Computed values

With revTPSS, we obtain for a (010)-oriented surface of monoclinic ordered Mg$_{0.5}$Cd$_{0.5}$S (Cm, No. 8) (10.2 Å thick) (remark: doubtful: it includes the strain energy of another functional's geometry) a surface energy of 0.49 J/m².

Calculations on the (100) surface of TiCu2 (Cmcm) (3.9 Å film) with PBEsol yield a surface energy of 2.12 J/m².